Calculated properties

- WSSe in P-3m1: PET-OMat-S+D3(BJ) (machine-learned potential) formation energy from the elements -0.75 eV atom⁻¹